DFT results

According to r2SCAN, a (11-1)-oriented surface of Sc5Se2 [#15] has a work function of 3.1 eV.
At the r2SCAN level, the (110) surface of CaPtGe [P213] shows a work function of 3.0 eV.
At the r2SCAN level, the (100) surface of Sc2Au2Sn [P4/mbm] shows a work function of 4.4 eV.
According to r2SCAN, the (112) surface of TiMn2B4 [Immm] has a work function of 4.6 eV.
At the r2SCAN level, a (001)-oriented surface of CuAsTe [#60] shows a work function of 5.0 eV.
At the r2SCAN level, a (150)-oriented surface of MoTiB [#63] shows a work function of 4.6 eV.
At the r2SCAN level, a (11-20)-oriented surface of Co3Mn2Si [#194] shows a work function of 3.8 eV.
According to r2SCAN, a (101)-oriented surface of FeTaAs [#62] has a work function of 4.1 eV.